Computed values

DD-RSH-CAM predicts that interstitial Cd in wurtzite CdS in P63mc (remark: further charges may be stable) has a FWHM at 300 K of the luminescence from hole capture by a centre of charge +1 of 0.43 eV.

DD-RSH-CAM gives interstitial O in YP5O14 in C2/c (remark: further charges may be stable) a (2+/1+) charge transition level above the VBM of 1.47 eV, a (2+/1+) charge transition level below the CBM of 8.88 eV, a (1+/0) charge transition level above the VBM of 4.13 eV, a (1+/0) charge transition level below the CBM of 6.22 eV, a (0/2-) charge transition level above the VBM of 4.57 eV and a (0/2-) charge transition level below the CBM of 5.78 eV.